MoTe2, aluminum on the molybdenum site in a sheet, with 25% aluminum | DFT (r2SCAN) (remark: doubtful: the moment doesn't fit the electron count, so bands are partly filled on this k-mesh) | total spin moment m_s of the cell 2.75 μB | largest local magnetic moment (spin contribution) 0.735 μB
TiNiAl5 [R3m], Si substituting for Al (site 5 of 5), 1 in 20 | PET-MAD-S 1.6 (machine-learned potential) | energy of substitution 0.14 eV
Ti4NbMo3C4 [R3m], neutral hydrogen at an interstitial site, 24-atom host supercell, chemical potentials taken from the elemental phases | DFT (LDA) (remark: doubtful: it includes the strain energy of another functional's geometry) | E_form -1.13 eV
IrBiSb [P21/c] | BLYP (remark: doubtful: it includes the strain energy of another functional's geometry) | E_form -0.12 eV/atom